Computed values

With MACE-MPA-0 (machine-learned potential), we obtain for CoIrNiSi6 (P3m1) a min. optical phonon freq. at Γ (imag. as negative) of 64.67 1/cm.
Calculations on CdZnTe2 (P3m1) (-1% biaxial strain in the (0001) plane) with DFT-PBE yield a min. optical phonon freq. at Γ (imag. as negative) of 33.44 1/cm.
With DFT-r2SCAN, we obtain for CdY₂S₄ thiospinel (ε_biax = -3% in the (001) plane) a min. optical phonon freq. at Γ (imag. as negative) of 54.18 1/cm, an average electronic part of the relative permittivity of 5.613 and an orientationally averaged refractive index in the long-wavelength limit of 2.369.
Calculations on Th₂SbN₂ (I4/mmm) (ε_biax = -3% in the (001) plane) with CHGNet 0.3.0 (machine-learned potential) yield a min. optical phonon freq. at Γ (imag. as negative) of 50.09 1/cm.
Calculations on InGaAsBi (Pmm2) with PET-OMAD-S (machine-learned potential) yield a min. optical phonon freq. at Γ (imag. as negative) of 38.35 1/cm.
Calculations on Nb₂ZrSi₃O₁₂ (P1) with SevenNet-l3i5+D3(BJ) (machine-learned potential) yield a min. optical phonon freq. at Γ (imag. as negative) of 37.10 1/cm.
Calculations on CuHP2O6 (R32) with MACE-MPA-0 (machine-learned potential) yield a min. optical phonon freq. at Γ (imag. as negative) of -1042 1/cm.
With MACE-MPA-0 (machine-learned potential), we obtain for CuNa₃Cl₄ (P4̄3m) a min. optical phonon freq. at Γ (imag. as negative) of 60.55 1/cm.
Calculations on NbFe2Al (Fm-3m) (on the lattice of VFe2Al) with SevenNet-0 (machine-learned potential) yield a min. optical phonon freq. at Γ (imag. as negative) of 198.9 1/cm.
Calculations on PbCdS₂ (P4̄m2) with DFT-PBE yield a min. optical phonon freq. at Γ (imag. as negative) of 41.93 1/cm.
Calculations on a sheet of C (+3% uniaxial strain along a shortest lattice vector, other dimensions held) with GFN1-xTB (tight binding) yield a min. optical phonon freq. at Γ (imag. as negative) of 782.2 1/cm.
With PET-OMAD-S (machine-learned potential), we obtain for GeInSbSe₄ (I4̄m2) a min. optical phonon freq. at Γ (imag. as negative) of -98.27 1/cm.
Calculations on GaTi₂ (P6₃/mmc) (at p = 7.5 GPa) with DFT-PBE yield a min. optical phonon freq. at Γ (imag. as negative) of 97.27 1/cm.
With PET-OMAD-S+D3(BJ) (machine-learned potential), we obtain for HfSrSb₂Te₂ (P4mm) a min. optical phonon freq. at Γ (imag. as negative) of 72.65 1/cm.
Calculations on In₆P₅As (P4̄m2) with GFN1-xTB (tight binding) yield a min. optical phonon freq. at Γ (imag. as negative) of 31.49 1/cm.
Calculations on HfO₂ (P3̄m1) (+1.8% shear, axes [112̄0] and [0001]) with PBE+D3(BJ) yield a min. optical phonon freq. at Γ (imag. as negative) of 279.7 1/cm, an average electronic part of the relative permittivity of 4.031 and an orientationally averaged refractive index in the long-wavelength limit of 2.008. As measured, unstrained HfO2 (phase not stated) has an electronic permittivity of 4 (refractive index squared) and a refractive index of 2.08 (at 600 nm, 298 K).